Calculated properties

Task: estimate the r²SCAN result for orthorhombic AuSn4Sb5 (space group Fmmm).
Answer: volume per atom 27.7 Å³ per atom

Q: What does r²SCAN give for monoclinic Zn4Sn2SiGeN8 (space group Pm)?
A: The volume per atom is 12.1 Å³ per atom.

Task: estimate the r²SCAN result for ZnCd4SeSTe3 (space group Cm).
Answer: volume per atom 30.3 Å³ per atom

Q: What does PET-OMat-S (machine-learned potential) give for TiNbMnRu (space group F-43m)?
A: The volume per atom is 14.7 Å³ per atom.